Calculated properties

hexagonal SnGe3Br8 [P-6m2, No. 187]; r2SCAN+rVV10 (remark: doubtful: it includes the strain energy of another functional's geometry); formation energy per atom -0.68 eV/atom
trigonal NbSiC2 [P3m1, No. 156], (0001) biaxial strain, ε = -0.8%; PBE; DOS within ~0.4 eV of EF 0.376 states/eV per atom; elastic strain energy 1.933 meV per atom; mean in-plane stress σ∥ (positive = tensile) -3.026 GPa
monoclinic Ga2Al2SnO8 [C2/m, No. 12], ε_[001] = +3%, uniaxial; PBE; maximum distance from Sn to its first-shell neighbors 2.102 Å; mean strain normal to the load axis -1.018 %
monoclinic RuAs4 [P21/c, No. 14], (100) biaxial strain, ε = -1%; PBE; mean atomic volume 19.1 Å³/atom